Simulation summary

With DFT (r2SCAN), we obtain for Al3Sc in Pm-3m (L12 structure, in tension along [100], other stresses relaxed) a tensile modulus at low strain of 193 GPa.

With DFT (r2SCAN), we obtain for Si3N4 (silicon nitride) in P63/m (structure type β-Si3N4, tensile axis ∥ [2-1-13], other σ_ij = 0) a tensile modulus at low strain of 314 GPa.

Calculations on Ge (germanium) in Fd-3m (tensile loading in the [211] direction, uniaxial stress state) with DFT (r2SCAN) yield a tensile modulus at low strain of 135 GPa.

With DFT (r2SCAN), we obtain for Mo (molybdenum) in Im-3m (tensile loading in the [211] direction, uniaxial stress state) a tensile modulus at low strain of 294 GPa.

Calculations on Au (gold) in Fm-3m (tensile loading in the [111] direction, uniaxial stress state) with DFT (r2SCAN) yield a tensile modulus at low strain of 68 GPa.

With DFT (r2SCAN), we obtain for GaN in P63mc (wurtzite structure, in tension along [0001], other stresses relaxed) a tensile modulus at low strain of 360 GPa.

Calculations on InAs (indium arsenide) in F-43m (tensile loading in the [100] direction, uniaxial stress state) with DFT (r2SCAN) yield a tensile modulus at low strain of 51 GPa.

Calculations on MoSi2 (molybdenum disilicide) in I4/mmm (C11b structure, uniaxial compression along [100], all other stress components relaxed) with DFT (r2SCAN) yield a tensile modulus at low strain of 384 GPa.

With DFT (r2SCAN), we obtain for CdTe (cadmium telluride) in F-43m (tensile loading in the [111] direction, uniaxial stress state) a tensile modulus at low strain of 52 GPa.

Calculations on HfO2 (hafnium oxide) in P21/c (baddeleyite, a < b < c, β = 100°, uniaxial tensile stress along [010]) with DFT (r2SCAN) yield a tensile modulus at low strain of 276 GPa.

With DFT (r2SCAN), we obtain for Al2O3 (alumina) in R-3c (corundum structure, uniaxial compression along [2-1-10], all other stress components relaxed) a tensile modulus at low strain of 434 GPa.